First-principles data

Task: estimate the r2SCAN result for Ti3MoN4 [Pm-3m, no. 221].
Answer: single-crystal elastic constant C11 595 GPa, single-crystal elastic constant C12 170 GPa and single-crystal elastic constant C44 140 GPa

Q: What does r2SCAN give for RbVO(SO4)2 [P212121, no. 19]?
A: The mean Rb Bader volume is 27.5 Å³, the mean V Bader volume is 6.6 Å³, the mean S Bader volume is 3.6 Å³ and the mean O Bader volume is 15.9 Å³.

Task: estimate the r2SCAN result for La3BeVS7 [P63, no. 173].
Answer: volume 22 Å³/atom

Q: What does r2SCAN give for YNi3P2 [C2/m, no. 12]?
A: The volume is 13 Å³/atom.

Task: estimate the r²SCAN+rVV10 result for AgSeS5 [P-1, no. 2].
Answer: average electron effective mass 1.20 m_e

Q: What does r²SCAN+rVV10 give for Rb2U2HfSe6 [C2/m, no. 12]?
A: The E_form is -1.6 eV atom⁻¹.

Task: estimate the r²SCAN+rVV10 result for Li3Cr2UTe6 [C2/m, no. 12].
Answer: unsigned on-site spin magnetic moment (Cr, w/ SOC) 3.42 μ_B, unsigned on-site spin magnetic moment (U, w/ SOC) 2.31 μ_B and spin contribution to the total magnetic moment with SOC 8.92 μB per formula unit

Task: estimate the r2SCAN result for LaNi4Cu [Cmmm, no. 65].
Answer: imaginary part of the interband dielectric function at 3 eV 11 and imaginary part of the interband dielectric function at 5 eV 7.7

Q: What does r²SCAN+rVV10 give for La3GeS2 [P-3m1, no. 164]?
A: The 5d-projected electron count per La site in the occupied bands is 2.0, the 4f-projected electron count per La site in the occupied bands is 0.2, the centroid of the occupied La 4f PDOS (EF = 0) is -2.09 eV, the 4s-projected electron count per Ge site in the occupied bands is 1.3, the centroid of the occupied Ge 4s PDOS (EF = 0) is -7.30 eV and the 4p-projected electron count per Ge site in the occupied bands is 3.0.

Q: What does r2SCAN give for RbLiZrS3 [P21/m, no. 11]?
A: The mean Rb Bader volume is 27.8 Å³, the mean Li Bader volume is 3.3 Å³, the mean Zr Bader volume is 12.7 Å³ and the mean S Bader volume is 33.0 Å³.

Q: What does r2SCAN give for MgZr2Sn [I4/mmm, no. 139]?
A: The imaginary part of the interband dielectric function at 0.5 eV is 34, the imaginary part of the interband dielectric function at 0.75 eV is 29, the imaginary part of the interband dielectric function at 1 eV is 23, the imaginary part of the interband dielectric function at 1.25 eV is 24, the imaginary part of the interband dielectric function at 1.5 eV is 21 and the imaginary part of the interband dielectric function at 2 eV is 18.

Q: What does r2SCAN give for CuGeON [Pmc21, no. 26]?
A: The electron effective mass along [001] is 0.48 m_e, the effective electron mass in the a direction is 0.51 m_e and the effective electron mass in the b direction is 0.64 m_e.

Task: estimate the r2SCAN result for LaAlSi [I41md, no. 109].
Answer: DOS at EF 0.11 per eV per atom

Task: estimate the GW (G0W0 from r²SCAN) result for Sb2TeSe2 [R3m, no. 160].
Answer: calculated band gap 0.6 eV

Task: estimate the r2SCAN result for Co2NiPt [Pmm2, no. 25].
Answer: volume magnetization μ0M 1.23 T and spin polarization of the density of states at the Fermi level -72 %

Task: estimate the r2SCAN result for SrCoGa2 [Cmcm, no. 63].
Answer: Sr 4d contribution to N(EF) in states per eV per Sr atom 0.37, Co 3d contribution to N(EF) in states per eV per Co atom 0.85, Ga 4s contribution to N(EF) in states per eV per Ga atom 0.029 and Ga 4p contribution to N(EF) in states per eV per Ga atom 0.34